| Compound | Space group | Functional | Calculated band gap [eV] | observed |
|---|---|---|---|---|
| TiCo | #221 | GGA-PBEsol | 0.0 | band gap 0 eV (a metal, no gap) |